First-principles data

second transition state for Cd–Se bond cleavage in Cd(OH)(H2O)2-SeH (CdSe cluster model) by HF in aqueous solution, 3 further explicit waters, etchant at 1 mol/L, a path on which the metal first binds the new group; at this point: Cd-O forms and Cd-Se breaks by ωB97M-V/SMD//B3LYP-D4 => Wiberg bond index (WBI) for the Cd-Se bond to the departing group 0.07, IAO atomic charge at the Cd centre 1.57 e, leaving Se atom charge (IAO) -0.82 e, Cd-O Wiberg bond order (forming bond) 0.09
initial TS of Cd–Se bond oxidation in Cd(OH)(H2O)2–SeH (CdSe cluster model) by H2O2 in aqueous solution, 3 further explicit waters, etchant at 1 mol/L, multistep oxidation; at this point: Cd-O forms and 2 H transfers by ωB97M-V/SMD//B3LYP-D4 => Wiberg bond index (WBI) for the Cd-Se bond to the departing group 0.41, IAO atomic charge at the Cd centre 1.46 e, leaving Se atom charge (IAO) -0.71 e, Cd-O Wiberg bond order (forming bond) 0.04